First-principles data

Crystal; Space group; System; Method; Average nearest-neighbor outward relaxation at the defect site [Å]; Maximum change in position of a host atom [Å]
GaIn3P3Sb; R3m, #160; neutral vacant gallium site, 32-atom cell; DFT (r2SCAN); -0.497; 2.137
CTaV; P3m1, #156; neutral tantalum-on-vanadium antisite defect, 27-atom cell; DFT (r2SCAN); 0.032; 0.033
C54-Si2Ti; -; neutral vacant silicon site, 36-atom cell; DFT-PBEsol; -0.025; 0.110
beta-RuP4; P-1; neutral Ru-on-P antisite (site 1 of 6), 30-atom cell; DFT-PBEsol; 0.013; 0.267
Al5InN6; Cm, #8; neutral vacant aluminum site (site 4 of 5), 36-atom cell; DFT (r2SCAN); 0.224; 0.323
BC5Li; Amm2, #38; neutral vacant carbon site (site 3 of 3), 28-atom cell; DFT-PBE; 0.048; 0.171
GePt2SiTi2; R3m, #160; neutral titanium-on-platinum antisite defect (next to 1 Ge, 3 Si and 4 Ti), 24-atom cell; DFT-PBEsol; 0.008; 0.029
GaO3Sc; Cm, #8; neutral vacant oxygen site (next to 1 Ga and 3 Sc), 30-atom cell; DFT-PBE; -0.035; 0.247
BiInO3; R32, #155; neutral indium-on-bismuth antisite defect, 30-atom cell; DFT-PBEsol; -0.140; 0.168
Mo4S3Se4Te; Cm, #8; neutral selenium-on-sulfur antisite defect (site 3 of 3), 24-atom cell; PBE+D3(BJ); 0.020; 0.022
Cl4MgZn; P2/m, #10; neutral vacant zinc site, 24-atom cell; PBE+D3(BJ); 0.055; 0.324
Mg4ZnCdO6; Pm; neutral O vacancy (next to 5 Mg and 1 Zn), 24-atom cell; DFT (r2SCAN); -0.017; 0.544
FeSi-type OsSi; P213; neutral Os vacancy, 32-atom cell; DFT-PBE; -0.188; 0.212
Mg6O7Zn; C2/m, #12; neutral vacant magnesium site (site 2 of 3), 42-atom cell; DFT-PBEsol; 0.132; 0.174
Ga2InP3; P6_3mc, #186; neutral indium-on-gallium antisite defect (site 2 of 2), 36-atom cell; DFT (r2SCAN); 0.141; 0.146
Al3As2Ga2P3; Cm, #8; neutral phosphorus-on-gallium antisite defect (next to 3 As and 1 P), 30-atom cell; DFT-PBE; 0.054; 0.123
GeO2S2Si; C2, #5; neutral silicon-on-germanium antisite defect (next to 4 O), 24-atom cell; DFT-PBEsol; -0.126; 0.222
Pt3S2Se4; C2/m, #12; neutral vacant platinum site (next to 4 S and 2 Se), 27-atom cell; PBE+D3(BJ); 0.058; 0.273
AlInO4Zn; Imma, #74; neutral vacant indium site, 28-atom cell; DFT-PBEsol; 0.060; 0.095
Sn3Ge5; P-43m; neutral Sn-on-Ge antisite (next to 1 Ge and 3 Sn), 32-atom cell; DFT-PBEsol; 0.126; 0.127
Zr3Ti5N4; Amm2; neutral Ti-on-Zr antisite (site 2 of 3), 24-atom cell; DFT-PBEsol; -0.084; 0.104
S2Se4Sn3; P3m1, #156; neutral vacant tin site (site 3 of 3), 36-atom cell; PBE+D3(BJ); -0.263; 1.561
BeLaOSb; P4/nmm, #129; neutral beryllium-on-antimony antisite defect, 32-atom cell; DFT-PBE; -0.319; 0.321
TaTe4W; P-6m2, #187; neutral vacant tellurium site (next to 3 W), 24-atom cell; rev-vdW-DF2; -0.196; 0.252
HfNbS6Zr; P3m1, #156; neutral niobium-on-hafnium antisite defect, 36-atom cell; r²SCAN+D3(BJ); -0.031; 0.036
C3NbTa2; I4/mmm, #139; neutral vacant carbon site (next to 1 Nb and 5 Ta), 30-atom cell; DFT-PBE; 0.075; 0.090
Ti3NbCN3; R3m; neutral Ti-on-Nb antisite, 32-atom cell; DFT-PBEsol; -0.037; 0.040
CHf2Sn MAX phase; P6_3/mmc, #194; neutral tin-on-hafnium antisite defect, 32-atom cell; DFT (r2SCAN); 0.081; 0.090
zircon (O4SiZr); -; neutral silicon-on-zirconium antisite defect, 36-atom cell; DFT (LDA); -0.054; 0.456
Cd2SeTe; C222, #21; neutral vacant tellurium site, under -3.6% of biaxial strain in the (110) plane ({100} on the underlying cubic axes), 32-atom cell; DFT-PBEsol; -0.633; 0.634
SiTi; Cmmm, #65; neutral silicon-on-titanium antisite defect, 32-atom cell; DFT (r2SCAN); -0.014; 0.210
Se4Te2Ti3; P-3m1, #164; neutral vacant titanium site (next to 6 Te), 36-atom cell; PBE+D3(BJ); -0.079; 0.079